Computed values

Within HSE06//r²SCAN+rVV10, silicon (111) surface, initially bare with a (2×2) adatom and rest-atom structure, with 19.5 × 10¹⁴ F atoms/cm² adsorbed (1.53 nm² cell) (remark: a rebuilt layer, which a real surface needn't reach; r2SCAN+rVV10 missed its lab check on level shifts) is found to have an E_VBM − E_vac for the upper half of the slab of -7.28 eV and a lowest unoccupied state in the upper half of the slab, referenced to the vacuum level of -5.14 eV.
Within r²SCAN+rVV10, fluorinated hexagonal La2O3(0001) with F in a reconstructed form, loaded with 0.8 HF molecules per nm² (1.20 nm² cell) (remark: a rebuilt layer, which a real surface needn't reach) is found to have an E_VBM − E_vac for the upper half of the slab of -6.06 eV and a lowest unoccupied state in the upper half of the slab, referenced to the vacuum level of -0.87 eV.
Within r²SCAN+rVV10, initially bare Si0.5Ge0.5(100)-p(2×2) with buckled dimers after adsorption of 1.6 O per nm² (1.23 nm² cell) (remark: a rebuilt layer, which a real surface needn't reach; one random arrangement of the alloy; this method missed its lab check on level shifts) is found to have an E_VBM − E_vac for the upper half of the slab of -5.39 eV and a lowest unoccupied state in the upper half of the slab, referenced to the vacuum level of -4.65 eV.
Within r²SCAN+rVV10, GaN(10-10) (initially clean) + 6.1 HBr(ads) per nm² (0.99 nm² cell) is found to have an E_VBM − E_vac for the upper half of the slab of -6.29 eV and a lowest unoccupied state in the upper half of the slab, referenced to the vacuum level of -4.01 eV.
initially bare β-Si3N4(10-10), after adsorbing 1.5 HBr per nm² (1.32 nm² cell) was studied in HSE06//r²SCAN+rVV10 (remark: a rebuilt layer, which a real surface needn't reach), where its E_VBM − E_vac for the upper half of the slab equals -5.92 eV and its lowest unoccupied state in the upper half of the slab, referenced to the vacuum level equals -2.69 eV.
Within r²SCAN+rVV10, 4H-SiC(0001) with a full H monolayer on the surface Si atoms, after 1.0 nm⁻² of the H have been replaced by Br (0.98 nm² cell) (remark: on the hexagonally stacked one of this polytype's two terraces; this method missed its lab check on level shifts) is found to have an E_VBM − E_vac for the upper half of the slab of -6.53 eV and a lowest unoccupied state in the upper half of the slab, referenced to the vacuum level of -3.46 eV.
initially bare rutile TiO2(110), after replacing 1.7 O per nm² by S (1.15 nm² cell) was studied in r²SCAN+rVV10 (remark: sensitive to the slab's thickness), where its E_VBM − E_vac for the upper half of the slab equals -7.47 eV and its lowest unoccupied state in the upper half of the slab, referenced to the vacuum level equals -5.42 eV.